When Hf(NMe2)4 adsorbed on Si0.5Ge0.5(100), with OH on each dimer's Si and H on its Ge, on alternate sides of the row (0.82 intact molecules per nm²) is calculated with r²SCAN+rVV10 (remark: one random arrangement of the alloy; at best metastable, as a reacted form is lower in r2SCAN+rVV10), the deformation energy of the surface is 2.19 eV, the E$_{def}$(adsorbate) is 1.22 eV, the interaction energy between the distorted adsorbate and distorted surface is -4.59 eV and the ΔE$_{c}$,nl on adsorption (nonlocal dispersion term) is -0.78 eV.

When a Ga atom (bonded to 4 O; 2.74 Å from the defect) at interstitial H (charge +1; as a hydroxyl; nearest metals Zn at 2.3 Å, Zn at 2.4 Å, In at 2.5 Å, Ga at 2.7 Å and Ga at 3.4 Å) in amorphous InGaZnO4 of low density (5.53 g/cm³) is calculated with HSE06 on r²SCAN geometries (remark: such values missed their lab check; a learned potential made the glass; the sign means little, as η is near 1), the ⁷¹Ga NMR quadrupolar coupling parameter C_Q is -15.6 MHz.